DFT results

LaMnNi$_{3}$Al [P$\bar{6}$m2, hexagonal] was studied in DFT-r2SCAN, where its density equals 7.03 g/cm³.
half-Heusler ZrPtPb was studied in DFT-r2SCAN, where its bulk over shear modulus equals 2.29, its longitudinal sound speed equals 4.18 km/s, its transverse sound speed equals 2.20 km/s, its mean sound speed equals 2.46 km/s, its Debye temperature equals 259 K and its minimum lattice thermal conductivity equals 0.60 W/(m K).
Within DFT-r2SCAN, ScIrGe [Pnma, orthorhombic] is found to have a plasma frequency of 1.82 eV, a rms Fermi velocity of 2.93 ×10⁵ m/s, a resistivity times mean free path of 46.6 ×10⁻¹⁶ Ω m², a lowest plasma frequency of 1.45 eV, a highest plasma frequency of 2.06 eV and a resistivity times mean free path along best axis of 40.3 ×10⁻¹⁶ Ω m².
Na$_{2}$ScF$_{5}$ [Cmcm, orthorhombic] was studied in DFT-r2SCAN, where its mean Bader basin volume (Na) equals 8.7 Å³, its mean Bader basin volume (Sc) equals 8.2 Å³ and its mean Bader basin volume (F) equals 17.7 Å³.
Within r2SCAN+rVV10, La$_{3}$AuSiSe$_{7}$ [P6$_{3}$, hexagonal] is found to have an electron mass (in the ab plane) of 0.98 m_e and an electron mass (along c) of 0.78 m_e.
Ba$_{3}$AgSi$_{2}$O$_{8}$ [C2/m, monoclinic] was studied in DFT-r2SCAN, where its energy above hull equals 65 meV/atom, its cohesive energy equals 5.68 eV/atom and its density equals 5.54 g/cm³.
Sr2CaIrO6 [I4/m] was studied in DFT-r2SCAN, where its electron mass (in the ab plane) equals 0.56 m_e.
ordered Hf$_{0.5}$Zr$_{1.5}$Cu [P4/mmm, tetragonal] was studied in DFT-r2SCAN, where its permittivity at 633 nm (ε1) equals -5.5 and its permittivity at 633 nm (ε2) equals 19.
Within r2SCAN+SOC, TiO$_{2}$ [I4/mmm, tetragonal] is found to have a valence spin splitting of 0.00 meV, a valence spin splitting coefficient α of 0.00 eV Å, a conduction spin splitting of 0.00 meV and a conduction spin splitting coefficient α of 0.00 eV Å.
Pd$_{5}$TlAs [P4/mmm, tetragonal] was studied in DFT-r2SCAN, where its formation energy equals -0.38 eV/atom.
Within DFT-r2SCAN, SrAuO$_{2}$ [Pmma, orthorhombic] is found to have a mean Bader basin volume (Sr) of 16.2 Å³, a mean Bader basin volume (Au) of 20.2 Å³ and a mean Bader basin volume (O) of 12.8 Å³.
SrPdPtO$_{6}$ [P312, trigonal] was studied in DFT-r2SCAN, where its distance to the next valence band of its spin equals 0.09 eV.
Rb$_{2}$Sn$_{3}$Cl$_{8}$ [C2/m, monoclinic] was studied in r2SCAN+rVV10, where its formation energy equals -1.51 eV/atom.
Within DFT-r2SCAN, La$_{2}$FeGe$_{4}$ [Amm2, orthorhombic] is found to have a volume of 22.4 Å³/atom.
Within DFT-r2SCAN, Sc$_{4}$NiPt$_{2}$Ag [R$\bar{3}$m, rhombohedral] is found to have a formation energy of -0.86 eV/atom.
Within r2SCAN+U+rVV10, RbTlMnCl$_{4}$ [P2$_{1}$/m, monoclinic] is found to have an electrons per atom (filled shells, Rb 4p) of 6.0, a band centre from the valence band top (filled shells, Rb 4p) of -9.22 eV, an electrons per atom (filled shells, Tl 6s) of 2.0, a band centre from the valence band top (filled shells, Tl 6s) of -3.04 eV, an electrons per atom (filled shells, Tl 6p) of 0.7 and an electrons per atom (filled shells, Mn 3d) of 5.2.
Within r2SCAN+SOC, Ni8Ga [I4/mmm] is found to have a magnetic anisotropy constant of -0.37 MJ/m³, a magnetic anisotropy energy of -0.028 meV per magnetic atom and a spin magnetisation of 0.51 T.
Ca$_{4}$Pt$_{2}$AgAu [R$\bar{3}$m, rhombohedral] was studied in DFT-r2SCAN, where its nearest neighbours (Ca–Au) equals 3.04 Å, its nearest neighbours (Ca–Pt) equals 3.04 Å and its nearest neighbours (Ca–Ag) equals 3.08 Å.
Within r2SCAN+rVV10, TlTaSe$_{3}$ [Pnma, orthorhombic] is found to have an elastic constant (C44) of 13.9 GPa, an elastic constant (C55) of 21.4 GPa and an elastic constant (C66) of 21.0 GPa.
C$_{14}$H$_{32}$I$_{4}$P$_{2}$Se$_{2}$ [P$\bar{1}$, triclinic] was studied in r2SCAN+rVV10, where its electrons per atom (filled shells, I 5p) equals 5.2 and its band centre from the valence band top (filled shells, I 5p) equals -1.56 eV.
Within r2SCAN+rVV10, AgPb$_{2}$NpS$_{5}$ [Cmc2$_{1}$, orthorhombic] is found to have a formation energy of -0.87 eV/atom.
Within DFT-r2SCAN, LaSc$_{3}$Fe [Pm$\bar{3}$m, cubic] is found to have an electrons per atom (filled shells, La 5d) of 2.6, a band centre from the Fermi level (filled shells, La 5d) of -1.21 eV, an electrons per atom (filled shells, La 4f) of 0.1, a band centre from the Fermi level (filled shells, La 4f) of -0.69 eV, an electrons per atom (filled shells, Sc 3d) of 1.7 and a band centre from the Fermi level (filled shells, Sc 3d) of -1.31 eV.
Pt$_{3}$P$_{2}$ [C2/c, monoclinic] was studied in DFT-r2SCAN, where its interband ε2 (3 eV) equals 15 and its interband ε2 (5 eV) equals 9.4.
Within r2SCAN+rVV10, Co$_{2}$PdTa$_{4}$S$_{12}$ [C2/m, monoclinic] is found to have a shear modulus of 20.8 GPa, a Young's modulus of 54.0 GPa, a Poisson ratio of 0.30, a density of 6.16 g/cm³, a hydrostatic bulk modulus of 36.2 GPa and a universal anisotropy index of 11.
Rb$_{4}$BiNp$_{3}$S$_{8}$ [R$\bar{3}$m, rhombohedral] was studied in r2SCAN+rVV10 shifted to the HSE06 gap, where its refractive index at long wavelengths equals 2.42, its electronic permittivity equals 5.85, its refractive index at 589 nm equals 2.42, its birefringence at long wavelengths equals 0.328, its birefringence at 589 nm equals 0.117 and its onset of direct absorption at 1 per μm equals 1.65 eV.
BaAg$_{3}$Ga$_{2}$ [Cmcm, orthorhombic] was studied in DFT-r2SCAN, where its width of hyperbolic range equals 0.00 eV and its mean interband ε2 from 800 to 2500 nm equals 41.
Cs$_{2}$PtAs [Amm2, orthorhombic] was studied in r2SCAN+rVV10, where its volume equals 35.1 Å³/atom.
Cs$_{2}$KF$_{4}$ [I4/mmm, tetragonal] was studied in DFT-r2SCAN, where its volume equals 24.8 Å³/atom.
beta-TiIr [Pm$\bar{3}$m, cubic] was studied in DFT-r2SCAN, where its permittivity at 633 nm (ε1) equals 12 and its permittivity at 633 nm (ε2) equals 16.
Sr$_{2}$Fe$_{3}$O$_{3}$S$_{2}$ [Pbam, orthorhombic] was studied in DFT-r2SCAN, where its bulk over shear modulus equals 2.09, its longitudinal sound speed equals 5.48 km/s, its transverse sound speed equals 2.96 km/s, its mean sound speed equals 3.31 km/s, its Debye temperature equals 400 K and its minimum lattice thermal conductivity equals 1.0 W/(m K).
Within DFT-r2SCAN, V2B [Fddd] is found to have an electrons per atom (filled shells, V 3d) of 3.9, a band centre from the Fermi level (filled shells, V 3d) of -1.96 eV, an electrons per atom (filled shells, B 2p) of 2.7 and a band centre from the Fermi level (filled shells, B 2p) of -3.48 eV.
La4Bi2O [I4/mmm] was studied in r2SCAN+rVV10, where its reflectance (450 nm) equals 33 %, its reflectance (550 nm) equals 36 %, its reflectance (633 nm) equals 36 % and its reflectance (650 nm) equals 36 %.